Simulation summary

gaseous GeCl4(NH3), name: amminetetrachlorogermanium by G0W0@ωB97X-D3(BJ)//ωB97X-D3(BJ) (remark: not checked against measurements) -> binding energy of occupied level 10 (counted from the highest, with levels of like energy grouped) 24.3 eV, binding energy of occupied level 11 (counted from the highest, with levels of like energy grouped) 25.2 eV, binding energy of occupied level 12 (counted from the highest, with levels of like energy grouped) 26.1 eV, binding energy of occupied level 13 (counted from the highest, with levels of like energy grouped) 29.8 eV
gallium nitride GaN, V_Ga-Ca_Ga complex, N↑ − N↓ equivalent to 0 μB at q = 0 and 1 μB at q = -1 by r²SCAN (remark: a lower electronic state was found; such values missed their lab check) -> relaxation energy (charge 0, from the geometry of charge -1) 0.75 eV, Huang Rhys factor (charge 0, from the geometry of charge -1) 17, effective phonon energy (charge 0, along the 0/-1 configuration coordinate) 38 meV, relaxation energy (charge -1, from the geometry of charge 0) 0.89 eV, Huang Rhys factor (charge -1, from the geometry of charge 0) 22, effective phonon energy (charge -1, along the 0/-1 configuration coordinate) 37 meV
PtAl2 [Fm-3m], Be on Pt's site by r²SCAN (remark: not checked against measurements) -> solution energy (against bulk Be and bulk Pt) 2.90 eV
Al(CH3)2Cl(ads) → Al(CH3)Cl(ads) + CH3(ads) on the Al-terminated (110) surface of Al3Ta at a CH3O precoverage of 8.6 nm⁻², periodic surface cell of 1.4 square nanometres by rev-vdW-DF2 (remark: this method missed its lab check on clean surfaces' barriers; an adsorbed state may be short-lived; the layer has a lower arrangement that the search missed; the surface itself rearranges; the layer rearranges into a higher form than its reference, and a lower one may exist) -> activation barrier from the adsorbed reactant 1.71 eV
bare Ir(111) surface, C atom (in C5H7CuO2; bonded to O and 2 C; one of 2 alike) of the adsorbed product of the step Cu(acac)2 → Cu(acac)* + acac*, adsorbed at a surface density of 0.98 × 10¹⁴ per cm² by r2SCAN on r2SCAN+rVV10 geometries (remark: the product may have lower forms; a charge-transfer final state, so the main line may lie higher) -> Bader charge of C (with the core hole, counting its charge) -0.39 e, adsorbate's gain of Bader electrons with the core hole (which overstates the charge transfer) 0.87
amorphous Al2O3 film on amorphous InGaZn4O7, In atom (bonded to 5 O at 2.05 to 2.15 Å; 2.3 Å from the defect's centre; 2.1 Å into the amorphous InGaZn4O7 from the interface) at an O vacancy (charge +2; 1.4 Å into the amorphous InGaZn4O7 from the interface) in a stack by PBEsol ΔSCF on HSE06 geometries (remark: atoms' shifts narrowly missed their lab check; one small model of the interface) -> core-level In 3d binding-energy shift (relative to the mean line inside the amorphous InGaZn4O7 without the defect) 0.37 eV, initial-state part of the In 3d shift (relative to the mean line inside the amorphous InGaZn4O7 without the defect) 0.33 eV, final-state (screening) part of the In 3d shift (relative to the mean line inside the amorphous InGaZn4O7 without the defect) 0.04 eV
aluminum nitride AlN, Zn_Al center, charge +1, spin 1, about Cs symmetry, nucleus: N with 3 Al at 1.86 to 1.91 Å and 1 Zn at 1.92 Å, 3.27 Å from the atom with the most spin, mean of 2 alike by HSE06 -> principal ¹⁴N hyperfine value (smallest in size) -0.61 MHz, principal ¹⁴N hyperfine value (middle in size) -2.44 MHz, principal ¹⁴N hyperfine value (largest in size) 9.80 MHz, core-polarization part of the isotropic ¹⁴N hyperfine coupling -4.63 MHz
MgO [Fm-3m], Sc on Mg's site, charge 0, spin 1/2, about D4h symmetry, nucleus: Sc with 6 O at 2.14 to 2.21 Å, part of the defect and with the most spin by HSE06 (remark: transition-metal guests' couplings missed their lab check; the orbital term is left out, and may be large) -> isotropic ⁴⁵Sc hyperfine coupling a -132 MHz, axial ⁴⁵Sc hyperfine coupling b (A∥ = a + 2b) -41.4 MHz